DFT results

formula; theory; interface energy per unit area [J m⁻²]
interface between lanthanum monogermanide and germanium(001); DFT-r2SCAN; 0.29
interface between VAu2 and 6H-SiC(000-1); DFT-r2SCAN; 1.29
interface between ScNi2 and AlGaSb2(110); DFT-r2SCAN; 0.30
TiGe2 on diamond(001); DFT-r2SCAN; 3.79
interface between scandium monosilicide and silicon(001), with N segregated at the interface; DFT-r2SCAN; 0.70
interface between zirconium monosilicide and H-terminated diamond(111); DFT-r2SCAN; 0.84
interface between rhenium and aluminum phosphide (001); DFT-r2SCAN; 1.41
CoSi2 on AlAs(001); DFT-r2SCAN; 1.64